First-principles data

compound	symmetry	case	theory	result	observed
ZnBeSTe	R3m	-	DFT-r2SCAN	theoretical density 4.545 g/cc; avg. NN distance rNN 2.344 Å; lattice parameter along the a axis 3.907 Å; cell parameter along the c axis 19.41 Å; mean distance between the beryllium site and the 4 closest atoms 2.352 Å	-
TiTa2C3	I4/mmm	-	DFT-PBEsol	theoretical density 11.60 g/cc; avg. NN distance rNN 2.162 Å; lattice parameter along the a axis 3.113 Å; cell parameter along the c axis 13.17 Å; mean distance between the titanium site and the 6 closest atoms 2.192 Å	-
zinc-blende ZnS	F-43m	-2% biaxial strain in the (001) plane	DFT-PBEsol	theoretical density 4.295 g/cc; avg. NN distance rNN 2.305 Å; d_min(S–first shell) 2.305 Å; d_max from S to its first coordination shell 2.305 Å	unstrained ZnS (β (cubic), F-43m): density = 4.1 g/cm³ (theoretical density)
NaHg2	Fd-3m	-	DFT-PBEsol	theoretical density 9.330 g/cc; avg. NN distance rNN 3.160 Å; lattice parameter along the a axis 8.453 Å; mean distance between the mercury site and the 6 closest atoms 2.988 Å	NaHg2 (modified AlB2 type, P6/mmm): density = 9.94 g/cm³